r²SCAN predicts that ZrTaAlC in P6₃mc has a V/N of 15.6 Å3/atom.